Calculated properties

| Crystal | System | Theory | Remark | ΔIIR gained per cell (equal-height single line) [km/mol] |
|---|---|---|---|---|
| SiO₂(101) (α-cristobalite, 4.9 single silanols/nm²) | gain peak (mostly the C-C stretch of CH3 bonded to C; the higher in wavenumber of 2 such) in the infrared difference spectrum (after less before, reacting groups only, field normal to the surface, 20 cm-1 line width) of the step O-H* + Hf(NEtMe)4 → O-Hf(NEtMe)3* + HNEtMe, 1.6 nm² cell | r2SCAN+rVV10 | not checked against measurements; the product may have lower forms | 220 |